Calculated properties

DFT-HSE06 predicts that a gallium-for-silicon substitution complexed with a gallium-for-silicon substitution (GaSi–GaSi) in α-quartz SiO2 (in its lowest form at each charge) (remark: the pair may not be bound; the supercell may bias an open shell's anisotropy; not checked against measurements) has a thermodynamic transition level ε(-1/-2) relative to the valence band maximum at a hydrostatic volumetric strain of -1.5% of 3.373 eV, a thermodynamic transition level ε(-1/-2) relative to the valence band maximum at a hydrostatic volumetric strain of +1.5% of 3.387 eV, an ε(-1/-2) − E_VBM at -2% biaxial (001) strain of 3.371 eV, an ε(-1/-2) − E_VBM at +2% biaxial (001) strain of 3.387 eV, a (-1/-2) charge transition level above the VBM at -1% strain under uniaxial stress along [100], most favorable defect orientation of 3.380 eV and a (-1/-2) charge transition level above the VBM at +1% strain under uniaxial stress along [100], most favorable defect orientation of 3.374 eV.

DFT-HSE06 predicts that Ba on Hf's site next to F on O's site in monoclinic HfO2 [P21/c] (in its lowest form at each charge) (remark: its two charges lie on unlike sites or axes; not checked against measurements) has a thermodynamic transition level ε(-1/-3) relative to the valence band maximum at a hydrostatic volumetric strain of -1.5% of 5.662 eV, a thermodynamic transition level ε(-1/-3) relative to the valence band maximum at a hydrostatic volumetric strain of +1.5% of 5.635 eV, a CTL (-1/-3) referenced to the valence band edge at -1% strain, uniaxial loading along [100] of 5.635 eV and a CTL (-1/-3) referenced to the valence band edge at +1% strain, uniaxial loading along [100] of 5.627 eV.